Simulation summary

With r2SCAN meta-GGA, we obtain for RuOF (P2_1/c) an interband ε2 (0.5 eV) of 46, an interband ε2 (0.75 eV) of 21, an interband ε2 (1 eV) of 14, an interband ε2 (1.25 eV) of 13, an interband ε2 (1.5 eV) of 9.5 and an interband ε2 (2 eV) of 7.5.
Calculations on Nb2IrB2 (Immm) with r2SCAN meta-GGA yield an interband ε2 (0.5 eV) of 71, an interband ε2 (0.75 eV) of 52, an interband ε2 (1 eV) of 45, an interband ε2 (1.25 eV) of 38, an interband ε2 (1.5 eV) of 29 and an interband ε2 (2 eV) of 24.
Calculations on Hf3C2N (P-3m1) with r2SCAN meta-GGA yield an interband ε2 (3 eV) of 6.7 and an interband ε2 (5 eV) of 8.0.
With r2SCAN+rVV10, we obtain for Ba2AuAs2 (C2/m) an interband ε2 (0.5 eV) of 4.7, an interband ε2 (0.75 eV) of 3.6, an interband ε2 (1 eV) of 3.2, an interband ε2 (1.25 eV) of 6.1, an interband ε2 (1.5 eV) of 10 and an interband ε2 (2 eV) of 13.
With r2SCAN meta-GGA, we obtain for CaRhCuGe2 (I-4m2) an interband ε2 (0.5 eV) of 62, an interband ε2 (0.75 eV) of 46, an interband ε2 (1 eV) of 28, an interband ε2 (1.25 eV) of 14, an interband ε2 (1.5 eV) of 11 and an interband ε2 (2 eV) of 6.2.
With r2SCAN meta-GGA, we obtain for HfRhGa2 (Cmcm) an interband ε2 (3 eV) of 14 and an interband ε2 (5 eV) of 11.
With r2SCAN meta-GGA, we obtain for SrCaCu (C2/m) an interband ε2 (0.5 eV) of 80, an interband ε2 (0.75 eV) of 49, an interband ε2 (1 eV) of 27, an interband ε2 (1.25 eV) of 16, an interband ε2 (1.5 eV) of 10 and an interband ε2 (2 eV) of 5.5.
With r2SCAN meta-GGA, we obtain for LaZn3Ge (Cmcm) an interband ε2 (0.5 eV) of 29, an interband ε2 (0.75 eV) of 33, an interband ε2 (1 eV) of 30, an interband ε2 (1.25 eV) of 26, an interband ε2 (1.5 eV) of 21 and an interband ε2 (2 eV) of 21.
With r2SCAN meta-GGA, we obtain for TiAuZn6 (P4/mmm) an interband ε2 (0.5 eV) of 30, an interband ε2 (0.75 eV) of 31, an interband ε2 (1 eV) of 34, an interband ε2 (1.25 eV) of 31, an interband ε2 (1.5 eV) of 28 and an interband ε2 (2 eV) of 29.
With r2SCAN meta-GGA, we obtain for MgRh2Ga3 (Cmmm) an interband ε2 (0.5 eV) of 51, an interband ε2 (0.75 eV) of 19, an interband ε2 (1 eV) of 12, an interband ε2 (1.25 eV) of 8.6, an interband ε2 (1.5 eV) of 8.9 and an interband ε2 (2 eV) of 6.3.
Calculations on Cu3Ir3S8 (R-3m) with r2SCAN meta-GGA yield an interband ε2 (0.5 eV) of 44, an interband ε2 (0.75 eV) of 14, an interband ε2 (1 eV) of 11, an interband ε2 (1.25 eV) of 11, an interband ε2 (1.5 eV) of 9.5 and an interband ε2 (2 eV) of 7.3.
Calculations on Mg6PtAu5 (Immm) with r2SCAN meta-GGA yield an interband ε2 (3 eV) of 3.5 and an interband ε2 (5 eV) of 2.3.
Calculations on VRh4Zn2In (P4/mmm) with r2SCAN meta-GGA yield an interband ε2 (0.5 eV) of 39, an interband ε2 (0.75 eV) of 29, an interband ε2 (1 eV) of 27, an interband ε2 (1.25 eV) of 27, an interband ε2 (1.5 eV) of 27 and an interband ε2 (2 eV) of 34.
Calculations on La8Ir3PdTe4 (R-3m) with r2SCAN+rVV10 yield an interband ε2 (0.5 eV) of 9.1, an interband ε2 (0.75 eV) of 9.6, an interband ε2 (1 eV) of 9.2, an interband ε2 (1.25 eV) of 8.7, an interband ε2 (1.5 eV) of 6.3 and an interband ε2 (2 eV) of 6.1.
Calculations on Sr6Ag2Ga (Fmmm) with r2SCAN meta-GGA yield an interband ε2 (3 eV) of 3.6 and an interband ε2 (5 eV) of 3.2.
Calculations on Pd4Sn (Fdd2) with r2SCAN meta-GGA yield an interband ε2 (3 eV) of 9.8 and an interband ε2 (5 eV) of 6.4.
With r2SCAN meta-GGA, we obtain for Sc6Ni2Sn (Immm) an interband ε2 (0.5 eV) of 57, an interband ε2 (0.75 eV) of 45, an interband ε2 (1 eV) of 35, an interband ε2 (1.25 eV) of 28, an interband ε2 (1.5 eV) of 24 and an interband ε2 (2 eV) of 18.
Calculations on La2Au4Ge3Sb (P-4m2) with r2SCAN meta-GGA yield an interband ε2 (0.5 eV) of 60, an interband ε2 (0.75 eV) of 42, an interband ε2 (1 eV) of 28, an interband ε2 (1.25 eV) of 31, an interband ε2 (1.5 eV) of 25 and an interband ε2 (2 eV) of 22.
With r2SCAN meta-GGA, we obtain for Bi4Au3O12 (Im-3) an interband ε2 (0.5 eV) of 21, an interband ε2 (0.75 eV) of 14, an interband ε2 (1 eV) of 5.6, an interband ε2 (1.25 eV) of 2.8, an interband ε2 (1.5 eV) of 3.5 and an interband ε2 (2 eV) of 2.8.
With r2SCAN meta-GGA, we obtain for PtAu3Zn8 (Fmmm) an interband ε2 (3 eV) of 5.8 and an interband ε2 (5 eV) of 4.4.
With r2SCAN meta-GGA, we obtain for D019 Ni3Sn an interband ε2 (3 eV) of 7.0 and an interband ε2 (5 eV) of 11.
Calculations on Fr2Rb2CuO2 (C2/m) with r2SCAN+rVV10 yield an interband ε2 (0.5 eV) of 7.6, an interband ε2 (0.75 eV) of 1.8, an interband ε2 (1 eV) of 4.4, an interband ε2 (1.25 eV) of 2.1, an interband ε2 (1.5 eV) of 1.2 and an interband ε2 (2 eV) of 0.89.
Calculations on Au7Zn5 (C2/m) with r2SCAN meta-GGA yield an interband ε2 (3 eV) of 7.5 and an interband ε2 (5 eV) of 4.4.
Calculations on SrAu2Si2 (I4/mmm) with r2SCAN meta-GGA yield an interband ε2 (0.5 eV) of 30, an interband ε2 (0.75 eV) of 22, an interband ε2 (1 eV) of 24, an interband ε2 (1.25 eV) of 26, an interband ε2 (1.5 eV) of 14 and an interband ε2 (2 eV) of 8.7.